orthorhombic Au₂TlP₂ in Cmcm
functional: r2SCAN+rVV10
mass per unit volume: 10.50 g/cm3
decomposition energy (negative if stable): -66 meV per atom
E_coh: 3.59 eV atom⁻¹
D(E_F): 0.28 per eV per atom

tetragonal NaTl₂NbTe₄ in I4̄2m
functional: r2SCAN+rVV10
mass per unit volume: 6.33 g/cm3
decomposition energy (negative if stable): 45 meV per atom
E_coh: 3.34 eV atom⁻¹

orthorhombic Ba₅Mg₄₄P₁₀ in Cmmm
functional: r2SCAN meta-GGA
mass per unit volume: 2.51 g/cm3
decomposition energy (negative if stable): 50 meV per atom
E_coh: 2.45 eV atom⁻¹
D(E_F): 0.26 per eV per atom

tetragonal InI₂Cl in I4/mmm
functional: r2SCAN+rVV10
mass per unit volume: 4.85 g/cm3
decomposition energy (negative if stable): 168 meV per atom
E_coh: 2.44 eV atom⁻¹

Ti6CoPb2 in P-62m
functional: r2SCAN meta-GGA
mass per unit volume: 7.73 g/cm3
decomposition energy (negative if stable): 28 meV per atom
E_coh: 4.44 eV atom⁻¹
D(E_F): 0.64 per eV per atom

trigonal Hg₆(PF₆)Te₄F₃ in P3m1
functional: r2SCAN meta-GGA
mass per unit volume: 6.20 g/cm3
decomposition energy (negative if stable): 34 meV per atom
E_coh: 2.61 eV atom⁻¹

rhombohedral Li₅Ta₅W₃O₂₄ in R3
functional: r2SCAN meta-GGA
mass per unit volume: 7.46 g/cm3
decomposition energy (negative if stable): 13 meV per atom
E_coh: 6.51 eV atom⁻¹

hexagonal Ac₂Ni₂Br in P6̄m2
functional: r2SCAN+rVV10
mass per unit volume: 8.18 g/cm3
decomposition energy (negative if stable): -63 meV per atom
E_coh: 4.64 eV atom⁻¹
D(E_F): 0.78 per eV per atom

Na2LiBaH4F in I4/mcm
functional: r2SCAN+rVV10
mass per unit volume: 2.94 g/cm3
decomposition energy (negative if stable): 70 meV per atom
E_coh: 2.84 eV atom⁻¹

FeRh2Zn in Fm-3m
functional: r2SCAN meta-GGA
mass per unit volume: 10.24 g/cm3
E_coh: 4.65 eV atom⁻¹
D(E_F): 0.375 per eV per atom

ZrSF in Pmmn
functional: r2SCAN+rVV10
mass per unit volume: 4.20 g/cm3
decomposition energy (negative if stable): 162 meV per atom
E_coh: 5.96 eV atom⁻¹
D(E_F): 0.23 per eV per atom

tetragonal lithium aluminum tetrafluoride in P4/mmm
functional: r2SCAN meta-GGA
mass per unit volume: 2.00 g/cm3
decomposition energy (negative if stable): 175 meV per atom
E_coh: 4.92 eV atom⁻¹

tetragonal HgInGa₃ in I4mm
functional: r2SCAN meta-GGA
mass per unit volume: 8.05 g/cm3
decomposition energy (negative if stable): 89 meV per atom
E_coh: 2.20 eV atom⁻¹
D(E_F): 0.30 per eV per atom

orthorhombic lithium beryllium phosphate in Pna2₁
functional: r2SCAN+rVV10
mass per unit volume: 2.68 g/cm3
decomposition energy (negative if stable): 12 meV per atom
E_coh: 5.65 eV atom⁻¹

PtSbS in Pmn21
functional: r2SCAN meta-GGA
mass per unit volume: 9.14 g/cm3
decomposition energy (negative if stable): 63 meV per atom
E_coh: 4.15 eV atom⁻¹
D(E_F): 0.55 per eV per atom

monoclinic InGa₂Si₃S₃ in C2/m
functional: r2SCAN meta-GGA
mass per unit volume: 3.50 g/cm3
decomposition energy (negative if stable): 26 meV per atom
E_coh: 3.92 eV atom⁻¹